Computed values

With r²SCAN on HSE06 geometries, we obtain for a defect pair of N substituting for P and a vacancy on the In sublattice in InP (indium phosphide) (charge -2, spin 1/2, about Cs symmetry, nucleus: In with 4 P at 2.55 to 2.58 Å, 2.55 Å from the atom with the most spin) an integrated spin magnetization in the atom's Voronoi volume of 0.000 electrons.
Calculations on a defect pair of Ga substituting for Si and antisite Si on the C sublattice in 4H-silicon carbide (No. 186) (4H polytype, charge 0, spin 1/2, on the hexagonal site of Si and the quasi-cubic site of C, about Cs symmetry, nucleus: C with 4 Si at 1.87 to 1.89 Å, 3.1 Å from the atom with the most spin) with r²SCAN on HSE06 geometries yield an integrated spin magnetization in the atom's Voronoi volume of 0.028 electrons.
With DD-PBE0 on HSE06 geometries, we obtain for a defect pair of Lu substituting for Hf and W substituting for Hf in monoclinic hafnium oxide (charge -1, spin 1, about C1 symmetry, nucleus: Lu with 7 O at 2.15 to 2.35 Å, part of the defect, 3.3 Å from the atom with the most spin) an integrated spin magnetization in the atom's Voronoi volume of 0.001 electrons.
With HSE06, we obtain for Cu substituting for Ga in GaP (gallium phosphide) (charge 0, spin 1, about C3v symmetry, nucleus: P with 4 Ga at 2.36 to 2.38 Å, 5.92 Å from the atom with the most spin, mean of 6 alike) (remark: sensitive to the k-mesh) an integrated spin magnetization in the atom's Voronoi volume of 0.039 electrons, a spin-up minus spin-down s occupation in the atom's PAW sphere of 0.002 electrons and an integrated p spin density inside the atomic PAW sphere of 0.025 electrons.
Calculations on S substituting for O in HfZrO<sub>4</sub> (HZO) (No. 7) (polar orthorhombic phase, Hf and Zr in alternate (001) planes, charge -1, spin 1/2, on the O site with 1 Hf and 2 Zr at a mean 2.11 Å, about C1 symmetry, nucleus: Hf with 7 O at 2.06 to 2.24 Å, 3.29 Å from the atom with the most spin) with PBEsol on HSE06 geometries yield an integrated spin magnetization in the atom's Voronoi volume of 0.029 electrons.
Calculations on a defect pair of Ca substituting for Al and Y substituting for Al in sapphire (alumina) (charge 0, spin 1/2, about C1 symmetry, nucleus: Y with 8 O at 2.07 to 3.00 Å, part of the defect, 4.13 Å from the atom with the most spin) with DD-PBE0 on HSE06 geometries yield an integrated spin magnetization in the atom's Voronoi volume of 0.009 electrons.
With r²SCAN on HSE06 geometries, we obtain for a defect pair of Y substituting for Al and Y substituting for Al in AlN (aluminum nitride) (charge -1, spin 1/2, about Cs symmetry, nucleus: N with 4 Al at 1.87 to 1.94 Å, 3.64 Å from the atom with the most spin) an integrated spin magnetization in the atom's Voronoi volume of 0.045 electrons.
With r²SCAN on HSE06 geometries, we obtain for a defect pair of Be substituting for Ga and Mn substituting for Ga in GaN (gallium nitride) (charge +1, spin 1, about Cs symmetry, nucleus: Mn with 4 N at 1.72 to 1.84 Å, part of the defect and with the most spin) an integrated spin magnetization in the atom's Voronoi volume of 1.952 electrons.
With HSE06, we obtain for a defect pair of Hf substituting for Zr and Ta substituting for Zr in monoclinic zirconia (No. 14) (charge 0, spin 1/2, about C1 symmetry, nucleus: Hf with 7 O at 2.05 to 2.26 Å, part of the defect, 3.45 Å from the atom with the most spin) an integrated spin magnetization in the atom's Voronoi volume of 0.000 electrons.
With PBEsol on HSE06 geometries, we obtain for a defect pair of Be substituting for Ga and Be substituting for Ga in monoclinic gallium oxide (charge -1, spin 1/2, on the Ga site with 4 O at a mean 1.84 Å and the Ga site with 4 O at a mean 1.84 Å, about Cs symmetry, nucleus: Ga with 6 O at 1.92 to 2.12 Å, 2.12 Å from the atom with the most spin) an integrated spin magnetization in the atom's Voronoi volume of -0.006 electrons.
Calculations on Ag substituting for Ti in rutile (titanium dioxide) (charge 0, spin 1/2, about D2h symmetry, nucleus: Ti with 6 O at 1.90 to 2.01 Å, 3.6 Å from the atom with the most spin, mean of 4 alike) with HSE06 (remark: this charge is never the stable one) yield an integrated spin magnetization in the atom's Voronoi volume of 0.010 electrons, an integrated p spin density inside the atomic PAW sphere of 0.001 electrons and an integrated d spin density inside the atomic PAW sphere of 0.010 electrons.
Calculations on P on Si's site next to Ti on Hf's site in HfSiO4 (I41/amd) (charge -1, spin 1, about Cs symmetry, nucleus: Si with 4 O at 1.60 to 1.63 Å, 3.51 Å from the atom with the most spin) with PBEsol on HSE06 geometries yield an integrated spin magnetization in the atom's Voronoi volume of 0.008 electrons.
Calculations on a Ni substitutional in diamond (carbon) (charge -2, spin 1, about C3v symmetry, nucleus: C with 3 C at 1.48 Å and 1 Ni at 1.77 Å, 1.77 Å from the atom with the most spin) with r²SCAN on HSE06 geometries yield an integrated spin magnetization in the atom's Voronoi volume of 0.015 electrons.
Calculations on a defect pair of an Au substitutional and the Mn interstitial in Si (silicon) (charge 0, spin 2, about Cs symmetry, nucleus: Si with 4 Si at 2.33 to 2.36 Å, 4.83 Å from the atom with the most spin, mean of 2 alike) with r²SCAN on HSE06 geometries (remark: sensitive to the k-mesh) yield an integrated spin magnetization in the atom's Voronoi volume of 0.023 electrons.
With r²SCAN on HSE06 geometries, we obtain for a Mn substitutional in Ge (germanium) (at the measured lattice, charge -1, spin 2, about Cs symmetry, nucleus: Ge with 4 Ge at 2.42 to 2.46 Å, 4.06 Å from the atom with the most spin, mean of 2 alike) an integrated spin magnetization in the atom's Voronoi volume of 0.016 electrons.
With PBEsol on HSE06 geometries, we obtain for a defect pair of Hf substituting for Y and N substituting for O in cubic yttrium oxide (charge -1, spin 1/2, on the Y site with 6 O at a mean 2.28 Å, about C1 symmetry, nucleus: Y with 6 O at 2.28 to 2.36 Å, with the most spin) an integrated spin magnetization in the atom's Voronoi volume of 0.164 electrons.